compound, system, theory, remark, average QTAIM atomic charge of Ge [e], average QTAIM atomic charge of Hf [e], average QTAIM atomic charge of Zr [e], average QTAIM atomic charge of O [e]
tetragonal (P42/nmc) Hf0.5Zr0.5O2 with Ge on 6.25% of the cation sites, "clamped to the polar phase's (001) plane at +1% biaxial strain, in its own lowest orientation, one quasi-random Hf15Zr15Ge2O64 cell", r2SCAN+rVV10, "the tetragonal cell is distorted, and is tetragonal only on average", 2.51, 2.73, 2.69, -1.35